the reactant complex of the gas-phase protolysis Cu(iPr-amd) + N2H4 → Cu(NH2NH) + HiPr-amd, singlet; HiPr-amd: N,N'-diisopropylacetamidine, iPr-amd: N,N'-diisopropylacetamidinate | ωB97M-V//ωB97X-D3(BJ) (remark: not checked against measurements) | enthalpy at 298 K relative to the separated reactants: -126.9 kJ/mol
monoclinic (P21/c) HfO2 with N on 3.12% of the anion sites and F on 3.12% of the anion sites, stress-free, Hf32O60N2F2 cell | r²SCAN+rVV10 | mean Bader charge of Hf: 2.71 e | mean Bader charge of O: -1.36 e | mean Bader charge of N: -1.75 e | mean Bader charge of F: -0.81 e
gaseous GaCl(dmae), name: chloro(2-dimethylaminoethoxo)gallium | ωB97M-V//ωB97X-D3(BJ) (remark: not checked against measurements) | adiabatic electron affinity: 2.03 eV
elemental rhodium (Fm-3m), rhodium self-interstitial, in an open site, not as a dumbbell, lowest such form found | r2SCAN | relaxation volume (108-site supercell): 27.7 Å³ | vibrational formation entropy: 12.9 k_B | Bader charge of the interstitial Rh atom: 0.00 e
MoSi2 (I4/mmm), cleavage on the (111) plane, C11b structure, cut between atomic planes 0.37 Å apart, with Si outermost on both sides | r2SCAN | rigid separation energy (at a rigid opening of 1.4 Å): 4.104 J/m² | rigid separation energy (at a rigid opening of 1.9 Å): 4.749 J/m² | rigid separation energy (at a rigid opening of 2.6 Å): 5.095 J/m² | rigid separation energy (at a rigid opening of 3.6 Å): 5.245 J/m² | rigid separation energy (rigidly separated, far apart): 5.307 J/m²
the reaction cyclo[CH2CHCHCHCHCH]* → C6H6* + H* on Ir(211) | rev-vdW-DF2 | C-H distance in the transition state (breaking bond): 1.59 Å | magnitude of the transition state's imaginary frequency (rigid slab): 807 cm-1 | net Bader charge on the adsorbate in the transition state: 0.02 e | zero-point correction to the forward barrier: -0.16 eV
zinc-doped InAs (F-43m) with a dopant concentration of 6.6×10²⁰ atoms/cm³ (3.7% of the indium replaced), periodic array of neutral dopants, at the undoped r2SCAN+rVV10 lattice, no spin-orbit coupling | LAK on r²SCAN geometries (remark: not checked against measurements) | Fermi level below the valence band edge (undoped host with as many holes in jellium): 0.195 eV
β-trisilicon tetranitride (P6_3/m), scandium atom occupying a silicon lattice site, charge -1, no free-carrier scattering, averaged over directions | HSE06 (partly with r²SCAN force constants) + T-matrix and Boltzmann transport (remark: the same calculation in r2SCAN missed its lab check on dopants that give free carriers; the defect's scattering is probably a little low; this method makes the pure crystal's conductivity far too high; a defect's relative effect may be much too large) | threshold defect concentration (lowering the lattice thermal conductivity at 300 K by 10%): 3.6e+18 cm⁻³ | threshold defect concentration (lowering the lattice thermal conductivity at 300 K by 50%): 5.4e+19 cm⁻³
gaseous PH2⁺, singlet, cation of: phosphorus dihydride | ωB97X-D3(BJ) | P-H distance (center to ligand): 1.423 Å | H-P-H angle: 92 degrees
Sr-doped m-Hf0.5Zr0.5O2 (P21/c), 6.25 cat% Sr, with 3.12% compensating O vacancies, clamped to the polar phase's (111) plane at 0% biaxial strain, in its own lowest orientation, one quasi-random Hf15Zr15Sr2O62 cell | r²SCAN+rVV10 (remark: not checked against measurements; the monoclinic phase is strongly distorted) | mean static permittivity (at fixed strain): 22.5 | static permittivity normal to the film (at fixed strain, with its long axis at about 55° to the film's normal, its twofold axis at about 55° to the film's normal and the normal within its acute angle): 20.8 | mean optical permittivity: 4.60 | lowest principal static permittivity (at fixed strain): 17.1 | middle principal static permittivity (at fixed strain): 22.1 | highest principal static permittivity (at fixed strain): 28.2
hydroxylated monoclinic ZrO2(-111) facet bearing 4.5 bridging OH groups per square nanometer, reaction OH* + aniline → NHPh* + H2O, 1.33 nm² cell, gas at 10 Pa | transition-state theory on ωB97M-V//r²SCAN+rVV10 (remark: r2SCAN+rVV10 missed its lab check on sticking probabilities; includes a rearrangement of the surface) | log10 of the net rate per site in s⁻¹, ignoring competing reactions (150 °C): -1.8 | log10 of the net rate per site in s⁻¹, ignoring competing reactions (250 °C): 1.7 | log10 of the net rate per site in s⁻¹, ignoring competing reactions (350 °C): 3.3 | log10 of the net rate per site in s⁻¹, ignoring competing reactions (450 °C): 3.3
clean silicon (001) 2×1 surface with one germanium atom in the nearest like top-layer site not bonded to the site, reaction SiH4(g) → SiH3* + H* (dissociative adsorption) at the two atoms of one dimer (bare Si and bare Si), 2.36 nm² cell | rev-vdW-DF2//r²SCAN+rVV10 (remark: r2SCAN+rVV10 missed its lab check on barriers) | activation barrier (from the adsorbed state): 0.35 eV | transition-state energy (relative to the separated reactants): -0.04 eV | reverse barrier: 1.98 eV | overall barrier (largest rise from any state to a later one): 0.35 eV
a-InGaZnO (In:Ga:Zn = 2:1:1), Zn atom (bonded to 4 O; 3.84 Å from the defect) at an O vacancy holding one H (charge +1; as H on metal; the missing O was bonded to 2 Ga and 1 Zn; nearest metals Ga at 1.8 Å, Zn at 1.9 Å, Ga at 2.6 Å, Ga at 2.7 Å and Ga at 3.7 Å) | r2SCAN (remark: such values missed their lab check; a learned potential made the glass) | quadrupole coupling C_Q of ⁶⁷Zn: 31.3 MHz | field-gradient asymmetry η: 0.18
Cu substitution for Al at the coincidence-lattice interface between NiAl(110) and O-terminated α-quartz SiO2(0001), one solute atom per 1.74 nm², matched at 15:8 surface cells, rotated by 30°, SiO2 strained by 2.9% and 0.8% | r2SCAN (remark: this method missed its lab check; an idealized interface, with no sites tried inside the SiO2; the partner has distorted; the conductor would break within itself first; the fracture surfaces are metastable; the bare oxygen-rich face may have a lower form) | Rice-Wang change in the work of separation per solute atom (negative if embrittling) (solute on the NiAl fracture surface): -0.71 eV | change in the work of separation per area (solute on the NiAl fracture surface): -0.07 J/m²
m-hafnium(IV) oxide, carbon atom occupying a hafnium lattice site, charge -4, C relaxed off the site, like an interstitial beside a vacancy | PBEsol | on-site force constant of C (softest direction): 11.7 eV/Å² | on-site force constant of C (intermediate direction): 22.5 eV/Å² | on-site force constant of C (stiffest direction): 33.1 eV/Å²
wurtzite AlN co-doped with Zn (25% of cation sites) and Ti (25% of cation sites), stress-free, one quasi-random Al24Zn12Ti12N48 cell, lowest unconstrained path found for polarization reversal in 48 formula units | PBEsol (remark: not checked against measurements; may be too low) | switching barrier: 72.4 meV per formula unit